formula	space group	case	functional	result
Sn$_5$S$_9$Se	#8	sheet, 2 layers	LDA	harmonic mean of the directional hole effective masses 0.448 mₑ
Hf3CN2	I4/mmm	(110) surface, 9.2 Å film	GGA-PBE	work function Φ 2.55 eV
Pd$_2$GeSi	#26	(010) surface, 18.8 Å film	optB86b-vdW	density of states within about 0.2 eV of the Fermi energy 0.398 states/eV per atom
Ti$_3$Sn$_2$Sb$_2$	#12	-	GGA-PBE	calculated energy band gap 0.00 eV
In$_2$SbBi	#160	neutral Sb$_{\mathrm{Bi}}$, under +0.8% of biaxial strain in the (0001) plane ({111} on the underlying cubic axes), 28-atom cell	GGA-PBEsol	mean radial displacement of the defect's first coordination shell (positive outward) -0.059 Å; largest host-atom relaxation distance 0.062 Å
Ti	-	(001) film, about 12 Å thick, with Ag for the outermost Ti	GGA-PBE	density of states within about 0.2 eV of the Fermi energy 1.159 states/eV per atom
antifluorite dipotassium monosulfide	-	(111) surface, 12.5 Å film	LDA	calculated energy band gap 2.17 eV
Heusler FeCo2In	Fm-3m	(110) surface, 6.2 Å film	GGA-PBE	density of states within about 0.2 eV of the Fermi energy 0.924 states/eV per atom; near-E$_F$ spin polarization -54.69 %; maximum local spin moment 2.731 μB